Calculations on monoclinic SrBa2YTe4 (space group P2/m) (on the lattice of SrCa2YTe4) with DFT-HSE06 yield an elastic Debye temperature of 227.7 K.

Calculations on tetragonal SrGeS2 (space group P4/mmm) with DFT (LDA) yield an elastic Debye temperature of 347.6 K.

With DFT-PBEsol, we obtain for monoclinic CuAgSbO3 (space group Pc) an elastic Debye temperature of 249.0 K.

With DFT-r2SCAN, we obtain for rhombohedral SrScS2 (space group R-3m) an elastic Debye temperature of 433.8 K.

With DFT-PBEsol, we obtain for MgNi2Al (space group P4/mmm) an elastic Debye temperature of 443.1 K.

With DFT-HSE06, we obtain for hexagonal VPt3 (space group P63/mmc) an elastic Debye temperature of 244.3 K.

Measurements on Ni3Al (Pm-3m) find a Debye temperature of 391 K (calorimetric, specific heat). Calculations on orthorhombic Ni3Al (space group Cmmm) with EAM (force field) yield an elastic Debye temperature of 497.4 K.

With DFT-PBEsol, we obtain for monoclinic CuBiTe (space group C2/c) an elastic Debye temperature of 169.7 K.

With DFT-PBEsol, we obtain for orthorhombic HfV2N2 (space group Immm) an elastic Debye temperature of 565.0 K.

With DFT-PBEsol, we obtain for monoclinic TaW5 (space group C2/m) an elastic Debye temperature of 362.7 K.

Calculations on monoclinic In4GaAlP6 (space group Cm) with PET-MAD-S 1.6 (machine-learned potential) yield an elastic Debye temperature of 334.9 K.

With DFT-PBEsol, we obtain for monoclinic C4H14F2CoN2O6 (space group P21/c) an elastic Debye temperature of 367.2 K.